hydroxylated (-111) face of monoclinic-phase HfO2 bearing 2.3 terminal and 2.3 bridging OH groups per square nanometer, Hf atom (in C9H17HfN2O3; bonded to 2 N and 5 C, and to 2 O of the surface) of the adsorbed product of the step O-Hf(C5H5)(NMe2)2* + O3 → O-Hf(C5H5)(NMe2)(NMeCH2-OOOH)* (earlier: HfCp(NMe2)3 binds at O-H and loses NMe2 as HNMe2), surface coverage 0.76 nm⁻² by r2SCAN+rVV10 (remark: the product may have lower forms) -> shortest Hf–N bond 2.20 angstrom, longest Hf–N bond length 2.28 angstrom, shortest Hf–C bond 2.56 angstrom, longest Hf–C bond length 2.60 angstrom, shortest Hf–O bond length to the surface 1.95 angstrom, longest Hf–O bond length to the surface 2.19 angstrom
α-cristobalite SiO2(101) with 4.9 Q³ silanols/nm², Hf atom (in C4H13HfN2O; bonded to 2 N and O, and to 2 O of the surface) of the adsorbed product of the step O-Hf(C5H5)(NMe2)2* + H2O → O-Hf(NMe2)2(OH)* + CpH (earlier: HfCp(NMe2)3 binds at O-H and loses NMe2 as HNMe2), surface coverage 0.61 nm⁻² by r2SCAN+rVV10 (remark: the product may have lower forms) -> shortest Hf–N bond 2.01 angstrom, longest Hf–N bond length 2.10 angstrom, Hf–O bond length 2.05 angstrom, shortest Hf–O bond length to the surface 1.95 angstrom, longest Hf–O bond length to the surface 2.39 angstrom, Δz above the uppermost heavy atom of the adsorbate-free surface 1.2 angstrom